compound & symmetry & case & method & result \\
\hline
tetragonal Co$_3$Pt & I4/mmm, #139 & -4.5% uniaxial strain along [001] & DFT-r2SCAN & total magnetic moment per atom 1.52 Bohr magnetons per atom \\
Ti4Te5S & C2/m & - & DFT-PBEsol & DOS near E$_F$ (about ±0.2 eV) 0.451 states/eV per atom \\